Simulation summary

H-passivated InN(000-1), reaction NH2(g) + H* → NH3(g) (abstraction by a radical) at a surface N atom, H on three top atoms in four, 1.30 nm² cell by rev-vdW-DF2//r2SCAN+rVV10 (remark: not checked against measurements) -> adsorption energy before reaction (negative if bound) -0.73 eV, E(separated products) − E(separated reactants) -0.24 eV, E(adsorbed products) − E(separated reactants), before desorption -0.66 eV, E_des of the gaseous product 0.41 eV
Ge(001) surface with a 2×1 surface unit cell and H termination, reaction GeH3(g) + H* → GeH4(g) (abstraction by a radical) at a surface Ge atom, 2.56 nm² cell by RPBE//r2SCAN+rVV10 (remark: not checked against measurements) -> adsorption energy before reaction (negative if bound) 0.13 eV, E(separated products) − E(separated reactants) -0.65 eV, E(adsorbed products) − E(separated reactants), before desorption -0.47 eV, E_des of the gaseous product -0.18 eV
(0001) LaF3 surface, ligand transfer F* + HfCl4 → Cl* + HfFCl3, which hands Cl to a top La atom (originally bonded to 9 F), 1.33 nm² cell by RPBE//r2SCAN+rVV10 (remark: not checked against measurements) -> adsorption energy before reaction (negative if bound) 0.05 eV, energy of reaction between the separated reactants and the separated products -0.18 eV, energy of the adsorbed products relative to the separated reactants, before desorption -0.34 eV, desorption energy (E_des) of the gas-phase product 0.16 eV
α-cristobalite SiO2(101) with 4.9 Q3 silanols (single Si-OH) per nm², reaction O-AlH2(NEtMe2)* + O3 → O-AlH(NEtMe2)(OOOH)* (oxidant's insertion; following O-H* + AlH3(NEtMe2) → O-AlH2(NEtMe2)* + H2; the grafted Al is bonded to one O of the surface), 1.63 nm² cell by rev-vdW-DF2//r2SCAN+rVV10 (remark: not checked against measurements) -> adsorption energy before reaction (negative if bound) -0.31 eV, reaction energy relative to the separated reactants -3.78 eV, best-site reaction energy, separated reactants to product (best of the sites found) -3.97 eV
otherwise H-covered Si(110), reaction NH3(g) → NH2* + H* (dissociative adsorption) at two top atoms that face each other across a trough (bare Si and bare Si), 1.25 nm² cell by RPBE//r2SCAN+rVV10 (remark: not checked against measurements) -> adsorption energy before reaction (negative if bound) -1.17 eV, reaction energy relative to the separated reactants -1.96 eV
clean (11-20) surface of GaN, reaction Zn(C2H5)2(g) → ZnC2H5* + C2H5* (dissociative adsorption; ZnC2H5 goes to the N atom and C2H5 to the Ga atom) at two bonded surface atoms (bare Ga and bare N), 1.14 nm² cell by RPBE//r2SCAN+rVV10 (remark: not checked against measurements) -> reactant adsorption energy (negative if bound) 0.17 eV, reaction energy relative to the separated reactants -0.72 eV
am-HfO2 with 6.7 F per nm² of surface, ligand transfer F* + GeCl4 → Cl* + GeFCl3, which hands Cl to a top Hf atom (originally bonded to 5 F and 1 O), 1.19 nm² cell by ωB97M-V//r2SCAN+rVV10 (remark: not checked against measurements; one patch of a glass that a learned potential made; the surface is metastable, as it has a lower form) -> adsorption energy before reaction (negative if bound) -0.78 eV, energy of reaction between the separated reactants and the separated products 0.32 eV, energy of the adsorbed products relative to the separated reactants, before desorption -0.30 eV, desorption energy (E_des) of the gas-phase product 0.62 eV
fluorinated α-Al2O3(0001), θ(F) = 10.2 nm⁻², ligand transfer F* + B(CH3)3 → CH3* + BF(CH3)2, which hands CH3 to a top Al atom (originally bonded to 2 O and 2 F), 1.37 nm² cell by HSE06-D3(BJ)//r2SCAN+rVV10 (remark: not checked against measurements; the starting site has a lower form) -> adsorption energy before reaction (negative if bound) -0.34 eV, energy of reaction between the separated reactants and the separated products 0.02 eV, energy of the adsorbed products relative to the separated reactants, before desorption -0.21 eV, desorption energy (E_des) of the gas-phase product 0.23 eV
bare AlN(10-10) surface, reaction GaCl3(g) → GaCl2* + Cl* (dissociative adsorption; GaCl2 goes to the N atom and Cl to the Al atom) at two top atoms that face each other across a trough (bare Al and bare N), 1.23 nm² cell by ωB97M-V//r2SCAN+rVV10 (remark: not checked against measurements) -> adsorption energy before reaction (negative if bound) -4.01 eV
(100) HfF4 surface, ligand transfer F* + WCl6 → Cl* + WFCl5, which hands Cl to a top Hf atom (originally bonded to 6 F), 1.52 nm² cell by HSE06-D3(BJ)//r2SCAN+rVV10 (remark: not checked against measurements) -> adsorption energy before reaction (negative if bound) -0.93 eV, energy of reaction between the separated reactants and the separated products 0.02 eV, energy of the adsorbed products relative to the separated reactants, before desorption -0.86 eV, desorption energy (E_des) of the gas-phase product 0.89 eV
hydroxylated monoclinic ZrO2(-111), with 2.3 terminal OH, 2.3 bridging OH and 2.3 H2O per nm², reaction O-H* + MoO2Cl2 → O-MoO2Cl* + HCl (first ligand exchange), 1.33 nm² cell by HSE06-D3(BJ)//r2SCAN+rVV10 (remark: not checked against measurements; includes a rearrangement of the surface; other bonds change too) -> reactant adsorption energy (negative if bound) -2.29 eV
bare InP(110), etch step CH3F(g) → CH3 (on 1 P) + F (on 1 In) (CH3F breaking its C-F bond), 1.47 nm² cell by RPBE//r2SCAN+rVV10 (remark: not checked against measurements) -> adsorption energy before reaction (negative if bound) 0.00 eV, reaction energy from the separated reactants to the product -1.05 eV